Calculated properties

PET-MAD-S 1.6 (machine-learned potential) run on trigonal Na₂F in P3̄m1, No. 164 finished: formation energy = -1.9 eV/atom
MACE-MPA-0 (machine-learned potential) run on tetragonal HfZrTi₂N₄ in P4/mmm, No. 123 finished: formation energy = -1.7 eV/atom
GGA-PBEsol run on tetragonal CdZnS₂ in P4̄m2, No. 115 finished: formation energy = -0.7 eV/atom
GGA-PBEsol run on tetragonal YScGa₂N₄ in P4mm, No. 99 finished: formation energy = -1.0 eV/atom
r2SCAN meta-GGA run on TaMoCAs in P3m1 finished: formation energy = -0.2 eV/atom
GGA-PBE run on trigonal Hf₂TiC₂N in P3̄m1, No. 164 finished: formation energy = -1.3 eV/atom
GGA-PBEsol run on tetragonal NiAgRu₂ in I4/mmm, No. 139 finished: formation energy = 0.5 eV/atom
PET-OMat-S (machine-learned potential) run on rhombohedral magnesium germanium nitride (MgGeN₂) in R3̄m, No. 166 finished: formation energy = -0.4 eV/atom
GGA-PBEsol run on Nb2InC MAX phase in P63/mmc finished: formation energy = -0.5 eV/atom
GGA-PBE run on tetragonal TiRhCoAl in P4mm, No. 99 finished: formation energy = -0.7 eV/atom
DFT-LDA run on hexagonal TiAgPt₂ in P6̄m2, No. 187 finished: formation energy = -0.4 eV/atom
GGA-PBEsol run on gamma-MoC in P-6m2 finished: formation energy = -0.2 eV/atom; vs measured: formation enthalpy -0.0435 eV/atom (simple hexagonal, 298 K)
GGA-PBEsol run on cubic Nb₆SnSb in Pm3̄, No. 200 finished: formation energy = -0.3 eV/atom
GGA-PBE run on orthorhombic Rh₂CuAl in Pmm2, No. 25 finished: formation energy = -0.4 eV/atom
PET-OMAD-S (machine-learned potential) run on orthorhombic B₃N₂P in Imm2, No. 44 finished: formation energy = -0.6 eV/atom
PET-OMAD-S (machine-learned potential) run on InGa2As3 in I-4m2 finished: formation energy = -0.3 eV/atom